r²SCAN predicts that the (221) Nb3Ir surface [Pm-3n, #223] has a surface formation energy of 2.91 J/m^2.
r²SCAN predicts that the (210) Cd4OS3 surface [Pmn21, #31] has a surface formation energy of 0.48 J/m^2.
r2SCAN+U+rVV10 gives the (111) La4PtO8 surface [C2/m, #12] a surface formation energy of 1.05 J/m^2.
r2SCAN+U+rVV10 gives the (11-1) LuWO4 surface [P2/c, #13] a surface formation energy of 1.14 J/m^2.
r²SCAN predicts that the (331) NaCl-type zinc monoselenide surface (remark: perhaps lowered by a distortion) has a surface formation energy of 0.25 J/m^2. In the lab, ZnSe (F-43m) shows a surface energy of 0.6 J/m² ((110) face, fracture energy, fracture experiments).
r²SCAN gives the (111) pentaniobium trisilicide surface [I4/mcm, #140] a surface formation energy of 2.39 J/m^2.
r²SCAN predicts that the (01-12) NaAu31S16 surface [R-3m, #166] (remark: perhaps lowered by a distortion) has a surface formation energy of 0.47 J/m^2.
r²SCAN gives the (101) Mg6Ni surface [P-1, #2] (non-spin-polarized) a surface formation energy of 0.81 J/m^2.
r²SCAN predicts that the (20-23) Ti2Ni3Si surface [P63/mmc, #194] has a surface formation energy of 2.40 J/m^2.
r²SCAN predicts that the (100) surface of Ba3ZnB5O10(PO4) [Pmn21] (remark: perhaps lowered by a distortion) has a surface formation energy of 0.87 J/m^2.
r2SCAN+rVV10 gives the (110) ZnGa2GeN4 surface [I-42m, #121] a surface formation energy of 2.22 J/m^2.
r2SCAN+rVV10 predicts that the (010) Zr3PbC surface [Cmcm, #63] has a surface formation energy of 1.68 J/m^2.
r2SCAN+U+rVV10 predicts that the (101) CuMgP2O7 surface [P-1, #2] has a surface formation energy of 1.00 J/m^2.
r²SCAN gives the (120) Hg8Cd7RhO16 surface [C2/m, #12] a surface formation energy of 0.48 J/m^2.
r²SCAN gives the (11-1) surface of Cu3O2(BO3) [P21/c, #14] a surface formation energy of 0.65 J/m^2.
r2SCAN+rVV10 predicts that the (221) surface of KPt4Ge2 [P42/mnm] has a surface formation energy of 1.18 J/m^2.